DFT results

Formula; System; Method; Remark; Thermodynamically stable charge state for all Fermi levels in the gap of amorphous In2O3 [e]
V_O near the a-HfO2/a-In2O3 interface; 4.2 Å deep in the a-In2O3 layer measured from interface 2, bonded to 4 In; HISS; "one site in one model; shallow levels aren't counted; the defect moves or rebonds away from this site; a lower structure may be missing"; 2